First-principles data

crystal	symmetry	case	functional	remark	result
InPdPtY	F-43m	-	PET-OMat-S (machine-learned potential)	-	cell volume per atom 19.6 Å³/atom
Sn₂Ir₂Mg	P-3m1	(11-20) in-plane biaxial strain of -0.75%	DFT-PBEsol	-	cell volume per atom 18.5 Å³/atom
Ru₂CaGeAs	I4mm	(100) plane strained biaxially by +1%, remaining dimensions unchanged	DFT (LDA)	-	mean density of states in a window of roughly ±0.2 eV centred on EF 0.544 states/eV per atom
RhFe₂	Fd-3m	-	v2-sregTM	-	mean density of states in a window of roughly ±0.2 eV centred on EF 1.346 states/eV per atom; DOS spin polarization near EF 52.19 %; largest single-site spin moment (m_max) 1.950 μB
TiSi₃C₄	Pmm2	-	r2SCAN+D3(BJ)-ATM	-	calculated lowest direct bandgap 1.776 eV
TiSi₃O₈	C2/m	-	DFT-r2SCAN	-	cell volume per atom 8.4 Å³/atom
GaHf₄GeC₂	P-6m2	-	DFT-PBEsol	without LO-TO splitting	top zone-centre optical mode 607 1/cm
ordered Ta₁.₅Nb₀.₅HfC₃	P3m1	lattice fixed to that of Ta₃NbTi₂C₆	DFT (LDA)	-	mean density of states in a window of roughly ±0.4 eV centred on EF 0.276 states/eV per atom
In2GaAl2Sb5	R3m	-	DFT-HSE06	-	calculated VBM–CBM gap 0.62 eV
RbBiSe2	R-3m	-	PET-OMat-S (machine-learned potential)	without LO-TO splitting	top zone-centre optical mode 148 1/cm
PdRuTi₄	P4/mmm	(001) plane strained biaxially by -3%, remaining dimensions unchanged	DFT-HSE06	-	calculated VBM–CBM gap 0.00 eV
In2Al2SbAs3	P-4m2	-0.75% uniaxial strain along [001]	DFT-r2SCAN	-	energy difference ΔE with respect to the unstrained lattice 0.271 meV atom⁻¹; uniaxial stress (+ tensile, − compressive) -0.424 GPa
Co₂YP₂	I4/mmm	(100) in-plane biaxial strain of -2.4%	DFT-PBEsol	-	cell volume per atom 12.9 Å³/atom
ordered MgTe₀.₂₅Se₀.₇₅	Pm-3m	(111) plane strained biaxially by +2%, remaining dimensions unchanged	PET-OMat-S (machine-learned potential)	-	wavenumber of the lowest-lying optical phonon at the Brillouin zone centre (negative if imaginary) 48.11 1/cm
ordered Mg₀.₂₅Hg₀.₁₂₅Zn₀.₆₂₅S	P3m1	-	r2SCAN+rVV10	-	formation energy -1.08 eV/atom
ZnPb₆STe₆	R3m	-	DFT-r2SCAN	-	orientationally averaged effective hole mass (harmonic average) 0.930 m_e